Compound  Symmetry  System  Method  Remark  Result
FePt3V2(010) slab  Cmmm  film thickness 11.3 Å  r²SCAN+rVV10  not the ground state; doubtful: it includes the strain energy of another functional's geometry  surface formation energy 2.89 J/m²
NiTaTi2(110) slab  P4/mmm  film thickness 8.4 Å  r²SCAN+rVV10  -  work function 4.38 eV
Hf6TiN7  R-3  neutral N interstitial, 28-atom cell  DFT-HSE06  -  DOS within ~0.4 eV of EF 0.227 states/eV per atom
Br6HfTi  P-31m  Se_Br, 5.56% Se doping  r²SCAN+D3(BJ)  -  total magnetization of the cell 2.993 Bohr magnetons; largest atomic spin magnetic moment 1.446 Bohr magnetons